With r2SCAN on r2SCAN+rVV10 geometries, we obtain for a surface Pt atom (bonded to 9 Pt, and to C of the adsorbate; 0.1 Å above the adsorbate-free surface's top heavy atom; one of 5 alike) beside the adsorbed product of the step W(CO)5* → W(CO)4* + CO* (earlier: W(CO)6 dissociates at its bond to CO) on clean Pt(111) (coverage 0.94 per nm²) (remark: the program warned about the relaxation's electronic state; the product may have lower forms) a Pt Bader charge (ground state) of 0.05 e, a final-state Bader charge of Pt, including the core-hole charge of 0.10 e and a spread of the Pt 4f7/2 initial-state shifts across like atoms (highest minus lowest) of 0.11 eV.